DFT results

Task: estimate the PBEsol result for Sb_{S} (site 2 of 2) in scandium(III) sulfide (Fddd) (1 in every 24 substituted) (remark: doubtful).
Answer: net spin magnetization integrated over the cell 0.333 Bohr magnetons and largest on-site spin moment 0.111 Bohr magnetons

Task: estimate the r2SCAN+rVV10 result for Ge_{C} in Au3C6KN6Ni (P312) (1 in every 12 substituted).
Answer: net spin magnetization integrated over the cell 4 Bohr magnetons and largest on-site spin moment 1.715 Bohr magnetons

Task: estimate the PBEsol result for Te substituting for Br in a sheet of CuC2NH2Br (25% Te) (remark: doubtful).
Answer: net spin magnetization integrated over the cell 0.333 Bohr magnetons and largest on-site spin moment 0.079 Bohr magnetons

Q: What does revTPSS give for Pb substituting for Al (6-fold site) in theta-Al2O3 (C2/m) (1 in 12)?
A: The net spin magnetization integrated over the cell is 0.993 Bohr magnetons and the largest on-site spin moment is 0.298 Bohr magnetons.

Q: What does r2SCAN+rVV10 give for As substituting for Zn in ZnO2 (Pa-3) (1 in 16)?
A: The net spin magnetization integrated over the cell is 1 Bohr magnetons and the largest on-site spin moment is 0.059 Bohr magnetons.

Q: What does r2SCAN+D3(BJ)-ATM give for F_{O} (4-fold site) in lithium superoxide (P21/c) (1 in every 32 substituted) (remark: doubtful: the cell isn't fully relaxed)?
A: The net spin magnetization integrated over the cell is 1 Bohr magnetons and the largest on-site spin moment is 0.406 Bohr magnetons.

Task: estimate the r2SCAN+rVV10 result for Cd_{Ga} (site 2 of 2) in GaHS (P1) (1 in every 8 substituted) (remark: doubtful: the cell isn't fully relaxed).
Answer: net spin magnetization integrated over the cell 1 Bohr magnetons and largest on-site spin moment 0.105 Bohr magnetons

Q: What does HSE06 give for As_{Te} (site 2 of 3) in Cd4HgSe2Te3 (Cm) (1 in every 9 substituted) (remark: doubtful)?
A: The net spin magnetization integrated over the cell is 0.000 Bohr magnetons and the largest on-site spin moment is 0.000 Bohr magnetons.

Task: estimate the LDA result for neutral Li_{i} in CsGeIO6 (P312) (supercell of 27 atoms).
Answer: net spin magnetization integrated over the cell 0.926 Bohr magnetons and largest on-site spin moment 0.130 Bohr magnetons

Task: estimate the r2SCAN result for Re substituting for Ca in Ca2Ta2O7 (Fd-3m) (1 in 8).
Answer: net spin magnetization integrated over the cell 5 Bohr magnetons and largest on-site spin moment 2.699 Bohr magnetons

Q: What does r2SCAN give for Au substituting for Ge in rutile GeO2 (P42/mnm) (1 in 16)?
A: The net spin magnetization integrated over the cell is 1 Bohr magnetons and the largest on-site spin moment is 0.445 Bohr magnetons.

Task: estimate the r2SCAN result for a neutral Mg vacancy (site 1 of 4) in Mg4Sn3Ge3O16 (P3m1) (26-atom cell).
Answer: net spin magnetization integrated over the cell 2 Bohr magnetons and largest on-site spin moment 0.505 Bohr magnetons

Task: estimate the PBEsol+U result for vanadium on the Si site in pyrite-type N2Si (1 in every 16 substituted).
Answer: net spin magnetization integrated over the cell 0.999 Bohr magnetons and largest on-site spin moment 1.238 Bohr magnetons

Task: estimate the PBEsol result for a neutral Ti interstitial in CuTi2O5 (C2/c) (32-atom cell).
Answer: net spin magnetization integrated over the cell 0.000 Bohr magnetons and largest on-site spin moment 0.000 Bohr magnetons

Task: estimate the PBEsol result for neutral V_{O} (site 4 of 4) in LaNaNiO6W (P21/m) (supercell of 40 atoms) (remark: doubtful).
Answer: net spin magnetization integrated over the cell 6 Bohr magnetons

Q: What does MS0 give for Ge substituting for B in GaAlBN3 (P21) (1 in 6)?
A: The net spin magnetization integrated over the cell is 1 Bohr magnetons and the largest on-site spin moment is 0.145 Bohr magnetons.